## Ag3PSe4 (C2)
r²SCAN+rVV10 results
shear modulus: 10 GPa
Young's modulus: 28 GPa

## AlCr2V3O12 (C2/m)
r²SCAN+U results
shear modulus: 80 GPa
Young's modulus: 206 GPa

## LiAlSe2 (P-4m2)
r²SCAN+rVV10 results
shear modulus: 20 GPa
Young's modulus: 52 GPa

## NdAg2Zn2(AsO4)3 (I4_1/acd)
r2SCAN meta-GGA results
shear modulus: 42.4 GPa
Young's modulus: 114 GPa

## Li2CuVSe2S2 (Cmm2)
r2SCAN meta-GGA results
shear modulus: 9 GPa
Young's modulus: 24 GPa

## CuPdO2 (Pmna)
r²SCAN+U results
shear modulus: 41 GPa
Young's modulus: 115 GPa

## ZnZr4N6 (C2/m)
DFT (PBEsol) results
shear modulus: 99 GPa
Young's modulus: 250 GPa

## Cs3CuO3 (P2_1/c)
r²SCAN+U results
shear modulus: 10 GPa
Young's modulus: 28 GPa

## RbAsP2O7 (C2)
r2SCAN meta-GGA results
shear modulus: 12 GPa
Young's modulus: 33 GPa

## Ga2SiO5 (P-1)
r2SCAN meta-GGA results
shear modulus: 98 GPa
Young's modulus: 246 GPa

## YGaAs2 (Pna21)
r2SCAN meta-GGA results
shear modulus: 36 GPa
Young's modulus: 90 GPa

## ScTiOs2 (Fm-3m)
DFT (PBEsol) results
shear modulus: 100 GPa
Young's modulus: 261 GPa

## Sc3Ti4N8 (R-3m)
r2SCAN meta-GGA results
shear modulus: 177 GPa
Young's modulus: 424 GPa

## Ag2Hg2CdTe4 (I-42m)
r²SCAN+rVV10 results
shear modulus: 9 GPa
Young's modulus: 24 GPa

## Nb5C4N (C2/m)
r2SCAN meta-GGA results
shear modulus: 197 GPa
Young's modulus: 486 GPa

## CaSn2N2 (R-3m)
r2SCAN meta-GGA results
shear modulus: 20 GPa
Young's modulus: 51 GPa